- tetragonal Ga₃Ir₄Ca₂Ge (#115): DFT (r2SCAN) electron occupation of the 5d subshell per iridium atom 8.2, centre of gravity of the occupied Ir 5d states with respect to the Fermi energy -2.57 eV, electron occupation of the 4s subshell per gallium atom 1.3, centre of gravity of the occupied Ga 4s states with respect to the Fermi energy -7.09 eV, electron occupation of the 4p subshell per gallium atom 2.3, centre of gravity of the occupied Ga 4p states with respect to the Fermi energy -3.43 eV
- TaNi14Cu (P4/mmm): DFT (r2SCAN) electron occupation of the 5d subshell per tantalum atom 4.2, centre of gravity of the occupied Ta 5d states with respect to the Fermi energy -3.65 eV, electron occupation of the 3d subshell per nickel atom 8.8, centre of gravity of the occupied Ni 3d states with respect to the Fermi energy -2.20 eV, electron occupation of the 3d subshell per copper atom 9.7, centre of gravity of the occupied Cu 3d states with respect to the Fermi energy -2.81 eV